According to HSE06-D3(BJ)//r2SCAN+rVV10, the reaction BH3(g) → BH2* + H* (dissociative adsorption) at neighbouring atoms of two dimers in one row (bare Si and bare Si) on adsorbate-free Si(001)-(2×1) (2.36 nm² cell) (remark: not checked against measurements) has an adsorption energy before reaction (negative if bound) of -2.14 eV and a reaction energy relative to the separated reactants, product at the best site found of -2.43 eV.
According to transition-state theory on optB88-vdW//r2SCAN+rVV10, aniline adsorbed on clean (001) surface of C54-type TiSi$_2$ (1.57 nm² cell, gas at 10 Pa) (remark: not checked against measurements; includes a rearrangement of the surface; the slab has a lower form) has a log₁₀ of the equilibrium fractional surface coverage of the undissociated molecule at 250 °C, reactions excluded of 0.0.
According to HSE06-D3(BJ)//r2SCAN+rVV10 with a ωB97M-V cluster correction, the reaction SiH3CH3(g) → SiH3* + CH3* (dissociative adsorption) at the two atoms of one dimer (bare Ge and bare Ge) on otherwise H-terminated Ge(001)-(2×1) (2.56 nm² cell) (remark: r2SCAN+rVV10 missed its lab check on barriers) has an activation barrier from the adsorbed state of 1.67 eV, a transition-state energy relative to the separated reactants of 1.10 eV, an energy barrier of the reverse step of 2.76 eV and an overall energy barrier (largest rise from any state to a later one) of 1.67 eV.
At the r2SCAN+rVV10 level, bis(tert-butylimido)bis(dimethylamido)molybdenum adsorbed on a full inhibitor layer of acetylacetone (enol) (bound by Hacac → C5H7O2* + ½ H2; 3.4 per nm²) on bare TiN(100) (1.78 nm² cell) (remark: its electronic state is in doubt) shows a minimum molecule–inhibitor H–H distance of 2.22 Å, a height of the precursor Mo atom above the topmost heavy atom of the undisturbed layer of 4.0 Å and an adsorbate net charge from Bader analysis of 0.01 e.
At the r2SCAN+rVV10 level, the reaction O-H* + MoOCl4 → O-MoCl4(OH)* on amorphous MoO3 with 4.1 OH per nm² (a model of molybdenum's native oxide) (1.46 nm² cell) (remark: not checked against measurements; one patch of a glass that a learned potential made) shows an E(adsorbed products) − E(separated reactants) of -0.06 eV.
According to PBEsol + Boltzmann transport with a constant relaxation time, δ′-dititanium nitride (r2SCAN structure) (remark: the same calculation in r2SCAN missed its lab check on Hall coefficients for a constant mean free path; the mean Hall coefficient's sign depends on the scattering that is assumed) has a weak-field ordinary Hall coefficient at 295 K with the magnetic field along the a axis of -0.479 ×10⁻¹⁰ m³/C, a low-field ordinary Hall coefficient R$_H$ at 295 K for B ∥ c of 0.089 ×10⁻¹⁰ m³/C and an ordinary Hall effect (OHE) coefficient averaged over orientations at 295 K (weak field, negative for electrons) of -0.290 ×10⁻¹⁰ m³/C.
According to a collision-limit estimate on r2SCAN-D4//PBE0-D3(BJ), the gas-phase reaction SnF4(PH3) → SnF4 + PH3 (remark: not checked against measurements) has a log10 of an upper bound on the high-pressure rate constant in s⁻¹ at 200 °C of 10.0, a log10 of an upper bound on the high-pressure rate constant in s⁻¹ at 300 °C of 11.2 and a log10 of an upper bound on the high-pressure rate constant in s⁻¹ at 400 °C of 12.0.
According to optB88-vdW//PBE0-D3(BJ), the gas-phase reaction cyclo[CH2CH2CH2CH2CH2CH2CHCH] → cyclo[CH2CH2CH2CH2CHCHCHCH] + H2 (remark: not checked against measurements) has a reaction enthalpy at 298 K of 72.8 kJ/mol.